Fe3SiTe2 (P63/mmc, #194)
functional: HSE03
net magnetic moment μ: 1.26 Bohr magnetons per atom

Mn4Hg2S5Se (P3m1, #156)
functional: HSEsol
net magnetic moment μ: 1.67 Bohr magnetons per atom

HfTa2VO8 (C222, #21)
functional: r2SCAN
net magnetic moment μ: 0.23 Bohr magnetons per atom

Mn3Pt (Pm-3n, #223)
functional: HSE06
net magnetic moment μ: 3.18 Bohr magnetons per atom

FePb2SeTe2 (C2/m, #12)
functional: HSE06
net magnetic moment μ: 0.00 Bohr magnetons per atom

PuIn2 (P6/mmm, #191)
functional: HISS
remark: not the ground state
net magnetic moment μ: 1.83 Bohr magnetons per atom

VGaF3 (Pm-3m, #221)
functional: r2SCAN+rVV10
net magnetic moment μ: 0.00 Bohr magnetons per atom

mu-Nb6Co7 (R-3m), -2% uniaxial strain along [0001]
functional: PBEsol
net magnetic moment μ: 0.10 Bohr magnetons per atom

MnAgGa2Te4 (I-42m, #121)
functional: LDA
net magnetic moment μ: 0.51 Bohr magnetons per atom

MnRh (Pm-3m)
functional: PBEsol+SOC
net magnetic moment μ: 2.04 Bohr magnetons per atom

MoMn2B4 (Immm, #71)
functional: r2SCAN
net magnetic moment μ: 0.61 Bohr magnetons per atom

Fe4PdAl5 (P4/mmm, #123)
functional: WC
net magnetic moment μ: 0.20 Bohr magnetons per atom

UAu2Si2 (I4/mmm, #139)
functional: r2SCAN
net magnetic moment μ: 0.00 Bohr magnetons per atom

BiCrCl6 (C2, #5), moments aligned in the same direction
functional: r2SCAN+rVV10
net magnetic moment μ: 0.38 Bohr magnetons per atom

IrCo3 (Imm2, #44)
functional: PBEsol
net magnetic moment μ: 1.24 Bohr magnetons per atom

C14H8Fe2N6O4S4 (P-1, #2), external pressure of 2 GPa
functional: TM
net magnetic moment μ: 0.05 Bohr magnetons per atom

FeWO4Cl (Pmmn, #59), udud magnetic order
functional: LDA+U
net magnetic moment μ: 0.00 Bohr magnetons per atom

C14H10Cl4FeO2S7 (P-1, #2), external pressure of 4 GPa
functional: HISS
net magnetic moment μ: 0.13 Bohr magnetons per atom

CrWN2 (R3m, #160), moments aligned ↑↑↓
functional: r2SCAN-L
net magnetic moment μ: 0.19 Bohr magnetons per atom

MnCoAl2 (P4/mmm, #123)
functional: WC
net magnetic moment μ: 0.38 Bohr magnetons per atom

CrAs2 (Pnn2, #34), external pressure of 7.5 GPa
functional: PBEsol
net magnetic moment μ: 0.00 Bohr magnetons per atom

VPd6In (P4/mmm, #123)
functional: PBEsol
net magnetic moment μ: 0.02 Bohr magnetons per atom

Cs2NiRhS4 (P2/c, #13), -3% strain along [010], no Poisson relaxation
functional: HSE06
net magnetic moment μ: 0.12 Bohr magnetons per atom

CoN2 (P21/c, #14), lattice parameters set to IrN2 values
functional: rVV10
net magnetic moment μ: 0.23 Bohr magnetons per atom